tetragonal Nb₅WOs₂(110) surface (#115) by DFT-r2SCAN => γ_surf 3.0 J m⁻²
B33 ZrAl(041) surface by DFT-r2SCAN => γ_surf 1.9 J m⁻²